Calculated properties

r2SCAN+rVV10 predicts that the ligand transfer Cl* + HI → I* + HCl, which hands I to a top Cu atom (originally bonded to 3 Cl) on CuCl (110) surface (1.60 nm² surface cell) (remark: the whole slab distorted, so it may not be the real surface) has an I-Cu separation at the saddle point (bond formed in the reaction) of 2.72 angstrom, a H-Cl separation at the saddle point (bond formed in the reaction) of 1.74 angstrom, a H-I separation at the saddle point (bond broken in the reaction) of 1.77 angstrom, a Cl-Cu separation at the saddle point (bond broken in the reaction) of 3.85 angstrom and a lower bound on ν‡, the imaginary frequency at the saddle point of 35 cm-1.